DFT results

[r²SCAN+rVV10] C2H9Ag2N2S3Sb (space group Pc): gap slope with pressure = -5.8 meV/GPa, calculated gap slope with log volume = 0.15 eV, calculated least direct gap slope with log volume = 1.32 eV, hydrostatic bulk modulus = 26.3 GPa
[r²SCAN] ZnBeSe2 (space group Pna21): gap slope with pressure = 73.7 meV/GPa, calculated gap slope with log volume = -5.29 eV, calculated least direct gap slope with log volume = -5.29 eV, hydrostatic bulk modulus = 71.8 GPa
[r²SCAN+rVV10] BaYCuTeS2 (space group Cmcm): gap slope with pressure = 13.5 meV/GPa, calculated gap slope with log volume = -0.57 eV, calculated least direct gap slope with log volume = -0.88 eV, hydrostatic bulk modulus = 42.7 GPa
[r²SCAN] Mg3(BO3)2 (space group R-3c): gap slope with pressure = 72.9 meV/GPa, calculated gap slope with log volume = -7.45 eV, calculated least direct gap slope with log volume = -7.45 eV, hydrostatic bulk modulus = 102 GPa
[r²SCAN+rVV10] K2NiAs2 (space group Cmcm): gap slope with pressure = 18.8 meV/GPa, calculated gap slope with log volume = -0.50 eV, calculated least direct gap slope with log volume = -0.53 eV, hydrostatic bulk modulus = 26.4 GPa
[r²SCAN+rVV10] Sr2CaAsN (space group Imma): gap slope with pressure = -3.3 meV/GPa, calculated gap slope with log volume = 0.19 eV, calculated least direct gap slope with log volume = 0.19 eV, hydrostatic bulk modulus = 57.5 GPa
[r²SCAN] Si clathrate V: gap slope with pressure = -26.3 meV/GPa, calculated gap slope with log volume = 2.16 eV, calculated least direct gap slope with log volume = 2.16 eV, hydrostatic bulk modulus = 82.3 GPa [measured: Si (Fd-3m): pressure slope of the gap = -14 meV/GPa (indirect); Si (cubic diamond, Fd-3m): bulk modulus = 98 GPa (298 K)]
[r²SCAN+rVV10] C18H20CuN4O6 (space group P-1): gap slope with pressure = -29.3 meV/GPa, calculated gap slope with log volume = 0.30 eV, calculated least direct gap slope with log volume = 0.48 eV, hydrostatic bulk modulus = 10.2 GPa
[r²SCAN+rVV10] SnSiSe4 (space group P-42c): gap slope with pressure = -65.4 meV/GPa, calculated gap slope with log volume = 1.87 eV, calculated least direct gap slope with log volume = 1.14 eV, hydrostatic bulk modulus = 28.7 GPa
[r²SCAN] Bi2Te2O5(TeO3)2 (space group P21/c): gap slope with pressure = 6.0 meV/GPa, calculated gap slope with log volume = -0.24 eV, calculated least direct gap slope with log volume = 0.22 eV, hydrostatic bulk modulus = 39.9 GPa
[r²SCAN] LaO(O2) (space group Cmcm): gap slope with pressure = 1.6 meV/GPa, calculated gap slope with log volume = -0.15 eV, calculated least direct gap slope with log volume = -0.66 eV, log moment slope with log volume = 0.20, hydrostatic bulk modulus = 92.9 GPa
[r²SCAN] BaAg2PdF6 (space group C2/m): gap slope with pressure = -25.9 meV/GPa, calculated gap slope with log volume = 1.39 eV, calculated least direct gap slope with log volume = 1.29 eV, hydrostatic bulk modulus = 53.6 GPa
[r²SCAN+U] Ti3V2Sb(PO4)6 (space group R3): gap slope with pressure = -20.2 meV/GPa, calculated gap slope with log volume = 2.13 eV, calculated least direct gap slope with log volume = 2.13 eV, log moment slope with log volume = 0.09, hydrostatic bulk modulus = 106 GPa
[r²SCAN+rVV10] HgCd2S3 (space group Cmc21): gap slope with pressure = 31.8 meV/GPa, calculated gap slope with log volume = -1.99 eV, calculated least direct gap slope with log volume = -1.99 eV, hydrostatic bulk modulus = 62.5 GPa
[r²SCAN+U] NaCo2As3O10 (space group P-1): gap slope with pressure = 9.0 meV/GPa, calculated gap slope with log volume = -0.62 eV, calculated least direct gap slope with log volume = -0.62 eV, log moment slope with log volume = 0.01, hydrostatic bulk modulus = 68.9 GPa
[r²SCAN] Be4Si2O7(OH)2 (space group Cmc21): gap slope with pressure = 101 meV/GPa, calculated gap slope with log volume = -7.41 eV, calculated least direct gap slope with log volume = -8.39 eV, hydrostatic bulk modulus = 73.1 GPa [measured: bulk modulus = 70 GPa (bertrandite, single crystal, isothermal, static compression)]
[r²SCAN] Cu17Mg7O24 (space group Pmm2): gap slope with pressure = -14.5 meV/GPa, calculated gap slope with log volume = 1.45 eV, log moment slope with log volume = 0.08, hydrostatic bulk modulus = 99.7 GPa
[r²SCAN] HfH2Se (space group R3m): gap slope with pressure = -11.3 meV/GPa, calculated gap slope with log volume = 1.29 eV, calculated least direct gap slope with log volume = 1.08 eV, hydrostatic bulk modulus = 114 GPa
[r²SCAN] InIr2O6 (space group P21/m): gap slope with pressure = -4.0 meV/GPa, calculated gap slope with log volume = 0.76 eV, calculated least direct gap slope with log volume = 0.76 eV, log moment slope with log volume = 0.84, hydrostatic bulk modulus = 189 GPa
[r²SCAN+U] MgZnNi4O8 (space group C2/m): gap slope with pressure = -20.4 meV/GPa, calculated gap slope with log volume = 3.12 eV, calculated least direct gap slope with log volume = 3.01 eV, log moment slope with log volume = -0.06, hydrostatic bulk modulus = 153 GPa
[r²SCAN] MgCdO2 (space group Cm): gap slope with pressure = 13.3 meV/GPa, calculated gap slope with log volume = -1.51 eV, calculated least direct gap slope with log volume = -1.51 eV, hydrostatic bulk modulus = 113 GPa
[r²SCAN] IrAsS (space group Pca21): gap slope with pressure = -7.2 meV/GPa, calculated gap slope with log volume = 1.32 eV, hydrostatic bulk modulus = 182 GPa
[r²SCAN] Ba3Al2HfO8 (space group P-3m1): gap slope with pressure = 28.6 meV/GPa, calculated gap slope with log volume = -3.21 eV, calculated least direct gap slope with log volume = -2.79 eV, hydrostatic bulk modulus = 112 GPa
[r²SCAN] CuSc5S8 (space group F-43m): gap slope with pressure = -7.5 meV/GPa, calculated gap slope with log volume = 0.60 eV, calculated least direct gap slope with log volume = 0.60 eV, hydrostatic bulk modulus = 79.8 GPa